DFT results

With r2SCAN, we obtain for Ti6SnBi2 in P-62m a tin electric field gradient (Vzz) of -10.2 ×10²¹ V/m², an EFG asymmetry (Sn) of 0.00, a bismuth electric field gradient (Vzz) of 14.5 ×10²¹ V/m², an EFG asymmetry (Bi) of 0.00, an absolute value of eQV_zz/h at the bismuth nucleus of 148 MHz and a position of the highest-frequency peak in the bismuth NQR spectrum of 24.7 MHz.